First-principles data

## Zn2SSe in R3m
PBE results
lowest zone-center optical phonon frequency (negative if imaginary): 61.83 cm^-1
mean clamped-ion dielectric constant: 6.632

## MnCoPdNi in Pmmm
PET-OMat-S (machine-learned potential) results
lowest zone-center optical phonon frequency (negative if imaginary): 143.4 cm^-1

## YGa2BN4 in Pm
PET-OMAD-S (machine-learned potential) results
lowest zone-center optical phonon frequency (negative if imaginary): -439.9 cm^-1

## Be (beryllium) in P63/mmc, +1.6% biaxial strain in (0001), no Poisson relaxation
optB86b-vdW results
lowest zone-center optical phonon frequency (negative if imaginary): 457.1 cm^-1